Computed values

- tetragonal Bi2LuO4Cl (space group P4/mmm): r2SCAN + spin-orbit coupling a-axis electrical conductivity per relaxation time σ/τ of the undoped material at 900 K 0.00033 ×10¹⁸ per Ω m s, c-axis electrical conductivity per relaxation time σ/τ of the undoped material at 900 K 0.00017 ×10¹⁸ per Ω m s
- stannite CZTS: r2SCAN + spin-orbit coupling (remark: The undoped crystal's own electrons and holes change the coefficient by 10 μV/K or more up to 10¹⁹ per cm³ at 600 K and up to 10²⁰ at 900 K, and the second set's often at heavier doping and lower temperature too. Those values, of which some even have their sign reversed, hang on the gap, and on giving electrons and holes the same relaxation time. r2SCAN usually makes a gap too narrow. HSE06 gives these bands a gap of 1.16 eV) a-axis Seebeck coefficient α_a (undoped, T = 300 K) -378 μV K⁻¹, a-axis Seebeck coefficient α_a (undoped, T = 600 K) -172 μV K⁻¹, a-axis Seebeck coefficient α_a (undoped, T = 900 K) -115 μV K⁻¹, thermopower S (undoped, c direction, 300 K) -412 μV K⁻¹, thermopower S (undoped, c direction, 600 K) -183 μV K⁻¹, thermopower S (undoped, c direction, 900 K) -112 μV K⁻¹
- rhombohedral RhGaSr3O6 (space group R-3c): r²SCAN constant-volume specific heat (Cv, 298 K) 0.424 J/g·K
- Ag2HgGeTe4 (space group I-4): r2SCAN+rVV10 minimum germanium–tellurium bond distance d_min 2.62 angstrom, minimum silver–tellurium bond distance d_min 2.75 angstrom, minimum mercury–tellurium bond distance d_min 2.82 angstrom